Calculated properties

Formula	Case	Functional	Remark	Activation energy of the forward reaction [eV]	Reverse reaction barrier [eV]	EFS − EIS [eV]
near-interface Si dangling bond (two C and one O back-bonds) at SiO2/3C-SiC(001)	0.8 Å into the 3C-SiC from interface 2, total charge 0, reaction: Si• + H2 → Si-H + H	HSE06	one path at one site in one model; this method missed its lab check	1.28	0.14	1.14